crystal; symmetry; functional; remark; density of states within about 0.4 eV of the Fermi energy [states/eV per atom]
PbCdTe2; R-3m; r²SCAN; doubtful; 0.094
Au₂LaSi₂; No. 139; GGA-PBE; -; 0.290